Calculated properties

formula	space group	case	functional	isotropic part of the surface stress tensor (positive for tension) [N/m]
TaLiO3	Pnma, #62	(011) face, top layer a half layer of O, then a half layer of Li, a half layer of O and TaO	r2SCAN meta-GGA	-2.9
K9Fe2S7	P213	(100) surface, ending in K over KS	r2SCAN+rVV10	0.3
Y3Se4	C2/m, #12	(100) face, top layer a half layer of Y, then 2 Se	r2SCAN+rVV10	-0.2
Fe2CaSi2	I4/mmm, #139	(101) face, top layer a half layer of Ca, then Fe	r2SCAN meta-GGA	-0.4